Simulation summary

Task: estimate the HSE06 result for an O vacancy with added H near the interface of Al2O3 on Al0.25Ga0.75N(0001) (0.8 Å into the amorphous Al2O3 from interface 1, the Ga face, (0001), of Al0.25Ga0.75N against Al2O3) (remark: one site in one model; not checked against measurements).
Answer: energy released on binding a free H atom, with the defect in charge state +1 both before and after 3.47 eV and energy released on binding a free H atom with the Fermi level at the bottom of the Al0.25Ga0.75N conduction band 2.07 eV

Task: estimate the r²SCAN result for amorphous Na2Si2O5 with one added Ir atom (charge state +2, averaged over cells) (remark: not checked against measurements; a learned potential made the glass; a lower path may be missing).
Answer: barrier for 10 Å migration out of its deepest site 3.24 eV

Q: What does r²SCAN ΔSCF on r²SCAN+rVV10 geometries give for a surface Co atom (bonded to H and 9 Co, and to Al of the adsorbate; level with the adsorbate-free surface's top heavy atom) beside the adsorbed product of the step AlHMe2 → AlMe2* + H* on bare Co(0001) (coverage 1.19 per nm²) (remark: its lab check passed, but had no case like this; its calibration, in a metal, may not carry over; the product may have lower forms; about the mean of a spin-split line)?
A: The Co 2p3/2 BE (vs. E_F, one-point calibration to experiment) is 778.38 eV.

Q: What does r²SCAN give for an O atom (bonded to 3 In; 3.40 Å from the defect) at an O vacancy (charge +2; the missing O was bonded to 3 In and 1 Ga; nearest metals In at 2.3 Å, Ga at 2.4 Å, In at 2.6 Å, In at 2.8 Å and In at 3.8 Å) in a-InGaO (In:Ga = 1:1) (remark: not checked against measurements; a learned potential made the glass; without the cell's charged background, about 0.2 eV higher per unit of positive charge; with the core hole its sign may differ)?
A: The initial-state contribution to the O 1s binding energy shift from the average over O atoms in the defect-free film is 0.28 eV and the initial-state oxygen 1s core-electron binding energy minus that of the same atom without the defect is 0.09 eV.

Q: What does harmonic transition-state theory on rev-vdW-DF2 give for the reaction MoH2Cp2* + O* → MoH2(Cp)* + cyclo[CH(O)CHCHCHCH]* on Mo(111) (remark: this method missed its lab check on barriers; the barrier may be far too high, as the path may not begin at the reactant's lowest pose; DFT didn't follow the whole path)?
A: The log10 of the backward rate constant in site⁻¹ s⁻¹ at 300 °C and unit coverages is 2.5.

Q: What does RPBE ΔSCF on r²SCAN+rVV10 geometries give for a Si atom (in SiH3; bonded to 3 H, and to 3 Ta of the surface) of the adsorbed product of the step SiH4 → SiH3* + H* on clean Ta(110) surface (surface coverage 0.81 nm⁻²) (remark: its lab check passed, but had no case like this; the product may have lower forms)?
A: The Si 2p3/2 BE (vs. E_F, one-point calibration to experiment) is 99.50 eV.

Q: What does r²SCAN give for the point defect V_Cd in sphalerite-type cadmium telluride (charge state -2)?
A: The mean Bader charge per atom for 4 Te atoms lying 2.6 Å from the defect center is -0.52 e and the mean Bader charge per atom for 12 Cd atoms lying 4.5 Å from the defect center is 0.58 e.

Task: estimate the r²SCAN result for a regular Si–N bond near the Si3N4/Al0.25Ga0.75N interface on the polar faces (1.1 Å into the amorphous Si3N4 from interface 2, the N face, (000-1), of Al0.25Ga0.75N against Si3N4, total charge 0, reaction: Si-N + H2 → Si-H + H-N) (remark: one path at one site in one model; the bonds that change differ from those named; only H's modes are counted; not checked against measurements).
Answer: zero-point energy of the transition state minus that of the reactant state, with hydrogen 0.054 eV, ΔE_ZPE‡ (forward, D) 0.038 eV, ΔZPE of the reverse barrier with hydrogen -0.100 eV, ZPE correction to the reverse activation energy (D) -0.071 eV, zero-point energy contribution to ΔE of reaction, with hydrogen 0.154 eV and ZPE correction to the reaction energy (D) 0.109 eV